With r²SCAN+U, we obtain for Ti3O4 (space group Pnma) a calculated bandgap of 0.4 eV.